DFT results

formula & space group & system & theory & remark & result \\
\hline
SiH$_{3}$SiH$_{2}$ adsorbed on the Rh(111) surface with 1.3 preadsorbed acetylacetonate ligands per nm² & - & 1.57 nm² cell, acac: acetylacetonate & RPBE//rev-vdW-DF2 & the same calculation in rev-vdW-DF2 missed its lab check on clean surfaces & formation energy (against SiH4(g) and H2(g)) 1.75 eV \\
alpha-quartz SiO$_{2}$ & #154 & Zr-vacancy pair ($\mathrm{Zr_{Si}}$–$\mathrm{V_{O}}$), charge +2, atom: O with 3 Si at 1.77 to 1.84 Å, 1.8 Å from the defect & r2SCAN ΔSCF & such values missed their lab check; an unsure alignment & core-level O 1s binding-energy shift (relative to the perfect crystal) 3.41 eV; initial-state part of the O 1s shift (relative to the perfect crystal) 3.83 eV \\
amorphous-phase InGaZnO$_{4}$ & - & O atom (neighbours Ga at 1.86 Å (which has 4 O), Zn at 1.98 Å (4 O), Zn at 2.24 Å (4 O), In at 2.25 Å (5 O); 2.43 Å from the defect) at an O vacancy (charge +2; the missing O was bonded to 2 In, 1 Ga and 1 Zn; nearest metals Ga at 2.1 Å, In at 2.4 Å, Zn at 2.6 Å, In at 2.8 Å and Zn at 3.2 Å) & HSE06 ΔSCF on r2SCAN geometries & not checked against measurements; a learned potential made the glass; includes a lasting rearrangement of the glass; without the cell's charged background, about 0.2 eV higher per unit of positive charge & core-level O 1s binding-energy shift (relative to its element's mean in the defect-free film) 0.67 eV \\
Al3Sc & Pm-3m & free-standing 0.72 nm thick (110) film, 5 atomic layers, both faces Al-terminated, with 4.2 Cl atoms/nm² adsorbed in an ordered layer on the top face & RPBE on rescaled r2SCAN geometries & not checked against measurements & adsorption energy per Cl atom (against ½ Cl2, negative if bound, without zero-point energy) -2.45 eV \\
corundum (Al$_{2}$O$_{3}$) & - & Re-on-Al substitution, defect density 1e20 cm-3, +1 charge state, 3 unpaired spins, 300 K, BTE-RTA, electron-phonon scattering not included & HSE06 (partly with r2SCAN force constants) + T-matrix and Boltzmann transport & the same calculation in r2SCAN missed its lab check on dopants that give free carriers; the defect's scattering is probably a little low; leaves out scattering by the defect's spin or reorientation; may not be converged in the phonon mesh & phonon frequency (below which 50% of the heat is carried) 5.2 THz; phonon mean free path (below which 50% of the heat is carried) 28 nm \\
interstitial Al solute atom in organically modified silicate glass (SiCOH) with two methyl groups to every three Si & - & defect charge 0, energetically preferred site of each cell, arithmetic mean over cells & r2SCAN & this method missed its lab check; the glass is a bond-switching model & distance from Al to its nearest atom 1.62 Å \\
W & Im-3m & r2SCAN structure & r2SCAN with spin–orbit coupling + Boltzmann transport with a constant relaxation time & the same calculation in r2SCAN missed its lab check on Hall coefficients for a constant mean free path; the mean Hall coefficient's sign depends on the scattering that is assumed & ordinary weak-field Hall coefficient at 295 K (negative if electron-like) 0.651 ×10⁻¹⁰ m³/C \\
gaseous AlMe2(SMe)⁻ & - & doublet, anion of: (methanethiolato)dimethylaluminium & ωB97X-D3(BJ) & - & Hirshfeld charge on the Al atom 0.07 e; Hirshfeld charge on each methyl ligand -0.34 e; Hirshfeld charge on the methanethiolato ligand -0.40 e; Hirshfeld spin population on the Al atom 0.73; Hirshfeld spin population on each methyl ligand 0.09; Hirshfeld spin population on the methanethiolato ligand 0.10 \\
isolated system of one neutral beryllium atom and one neutral chromium atom & - & collision: head-on, energy: CM frame, electronic state: lowest found & scalar-relativistic ωB97M-V & not checked against measurements & distance of closest approach (at 1 eV) 1.768 Å; distance of closest approach (at 3 eV) 1.548 Å; distance of closest approach (at 10 eV) 1.169 Å; distance of closest approach (at 30 eV) 0.898 Å; distance of closest approach (at 100 eV) 0.668 Å; distance of closest approach (at 300 eV) 0.4618 Å \\
β-Si$_{3}$N$_{4}$(0001) substrate with reactive-site densities of 6.0 NH$_{2}$/nm² and 6.0 NH/nm² & - & reaction Hf-N-H* + Si2Cl6 → Hf-N-Si(SiCl3)Cl2* + HCl (next cycle's ligand exchange; following N-H* + HfCl4 → N-HfCl3* + HCl and then N-HfCl3* + NH3 → N-HfCl2(NH2)* + HCl and then N-HfCl2(NH2)* + NH3 → N-HfCl(NH2)2* + HCl and then N-HfCl(NH2)2* + NH3 → N-Hf(NH2)3* + HCl; the grafted Hf is bonded to one N and two NH2 of the surface; SiCl3 = trichlorosilyl), 1.50 nm² supercell & r2SCAN+rVV10 & not checked against measurements & adsorption energy before reaction (negative if bound) -1.80 eV; reaction energy (from the separated reactants to the separated products) -0.58 eV; reaction energy (from the separated reactants to the separated products, at the best site found) -1.23 eV \\
RuCpEt(CO)2 adsorbed on TiN(111), with a full layer of NH in the places of the next N & - & undissociated, 1.08 molecules/nm² & vdW-DF2 & not checked against measurements; an idealized termination & adsorption energy (negative if bound) -0.63 eV \\
gaseous Ni(EtCp) & - & name: (ethylcyclopentadienyl)nickel & ωB97M-V without VV10//ωB97X-D3(BJ) & - & dipole moment 2.23 D \\
Heusler LiAg$_{2}$In & #225 & - & RPBE & not checked against measurements & squared Drude plasma energy 59.8 eV² \\
HfZrO$_{4}$ (hafnium zirconium oxide) & #7 & H interstitial, polar orthorhombic phase, Hf and Zr in alternate (001) planes, charge -1, C1 symmetry, local vibrational mode: the highest of 3 & PBEsol at r2SCAN's lattice & - & harmonic wavenumber (96-site cell, one k-point) 1501 cm-1 \\
4H-SiC:Sb (P63mc, [Sb] = 1.0×10²¹ cm⁻³, 2.08% of Si sites) & - & neutral dopants periodically arranged on hexagonal sites (4 C neighbors, symmetry 3m), undoped lattice constants from r2SCAN, SOC omitted & LAK on r2SCAN geometries & not checked against measurements; another form is close in energy, and other methods may prefer it & Fermi level above the conduction band edge (undoped host with as many electrons in jellium) 0.326 eV \\
tetragonal (P42/nmc) ZrO2 with Ce on 6.25% of the cation sites & - & clamped to the polar phase's (111) plane at -3% biaxial strain, in its own lowest orientation, one quasi-random Zr30Ce2O64 cell & r2SCAN+rVV10 & the tetragonal cell is distorted, and is tetragonal only on average & effective coordination number of Ce 7.3; mean bond length of Ce 2.295 Å; effective coordination number of Zr 6.2; mean bond length of Zr 2.133 Å; effective coordination number of O 3.2; mean bond length of O 2.143 Å \\
C11b WSi2(110) / 4 atomic planes of rock-salt TiN(001) / C11b WSi2(110) junction & - & written from the bottom layer up, lattice-matched with 6:12:6 surface cells, strains up to 2.3%, close-packed rows misoriented by 3° at the lower interface and 3° at the upper & PBEsol with spin–orbit coupling + Landauer transport & the same calculation in r2SCAN missed its lab check on sharp joins of pure metals; an idealized interface; sensitive to the cell, as the crystal has few channels & specific resistance 12.8 fΩ m²; mean electron reflection probability 62.3 %; Landauer conductance per area 0.04860 ×10¹⁵ S/m² \\
rock salt GaN with Be on 2.08% of the cation sites and O on 2.08% of the anion sites & - & stress-free, one quasi-random Ga47BeN47O cell & LDA & the same calculation in HSE06 missed its lab check & calculated band gap (counting any defect levels) 0.68 eV \\
YSi (yttrium silicide) & #63 & vacancy on the Si sublattice & RPBE & the same calculation in r2SCAN missed its lab check on diffusion in compounds & effective formation energy (stoichiometric crystal at 300 °C) 1.92 eV \\
O vacancy near the amorphous Al$_{2}$O$_{3}$/amorphous In$_{3}$GaZn$_{2}$O$_{8}$ interface & - & mixed In/Zn coordination (3 In, 1 Zn), 5.4 Å inside a-In$_{3}$GaZn$_{2}$O$_{8}$ from interface 1 & HISS & one site in one model; the glass itself may hold the carrier; a nearby site is lower; a lower state of another sort isn't counted; not converged with the cell's size; a lower structure may be missing; the same calculation in HSE06 missed its lab check & transition level above valence band of amorphous In3GaZn2O8 (+2/0) 2.97 eV \\
HfCl$_{4}$ adsorption on clean Ia-3 In$_{2}$O$_{3}$(111) & - & undissociated, 0.56 molecules/nm² & r2SCAN+rVV10 & partly dissociated, with a bond stretched by over 18%; at best metastable, as a reacted form is lower in r2SCAN+rVV10 & net Bader charge on the adsorbate -0.13 e; vacuum level shift on adsorption 0.66 eV \\
gaseous SiH2FCl & - & name: chlorofluorosilane & ωB97M-V//ωB97X-D3(BJ) & - & Cl 3p share of the orbital emptied by vertical ionization 61 %; H 1s share of the orbital emptied by vertical ionization 30 %; Si 3p share of the orbital emptied by vertical ionization 4 %; root-mean-square radius of the orbital emptied by vertical ionization 1.8 Å \\
gas-phase reaction Hf(CH3O)(MeCp)2(CH3) + cyclo[OSiH2OSiH2] → Hf(OSiH2OSiH2CH3)(CH3O)(MeCp)2 & - & second reactant: a molecular model of a siloxane ring of two Si; surface modeled: silica & PBE0-D3(BJ)//ωB97X-D3(BJ) & not checked against measurements & reaction enthalpy at 298 K -215.1 kJ/mol \\
a free-standing (101) film of 3 cation layers cut from tetragonal (P42/nmc) HfO2 & - & indexed on a 3.6 × 3.6 × 5.2 Å cell, with 4 H2O taken up on each face per 45 Å² cell & r2SCAN+rVV10 & not checked against measurements; it may have no barrier to the lower form; only metastable & surface stress along the cell's 7.13 Å edge (positive if tensile) -1.47 N/m; surface stress perpendicular to the cell's 7.13 Å edge (positive if tensile) 1.16 N/m; magnitude of the shear surface stress along the cell's 7.13 Å edge 0.01 N/m \\